First-principles data

Calculations on Hf4CN2 (I4/mmm) with WC yield a N(E) within ~0.2 eV of E_F of 0.467 states/eV per atom.
With DFT-PBE, we obtain for an ultrathin sheet of molybdenum rhenium selenide MoReSe₄ (uniaxial strain of -0.8% in the sheet plane, transverse to the shortest primitive vector) a N(E) within ~0.2 eV of E_F of 0.477 states/eV per atom, a ΔE vs. the undeformed cell of 0.615 meV/atom and a 2D uniaxial stress σ (positive in tension) of -0.628 N/m.